| crystal | symmetry | theory | result |
|---|---|---|---|
| HfMn₂ | P6₃/mmc, hexagonal | r²SCAN | density of states at the Fermi level with spin-orbit coupling 0.49 per eV per atom; atomisation energy per atom including spin-orbit effects 4.36 eV/atom |
| SrPd₂Bi₂ | C2/m, monoclinic | r²SCAN+rVV10 | density of states at the Fermi level with spin-orbit coupling 0.42 per eV per atom |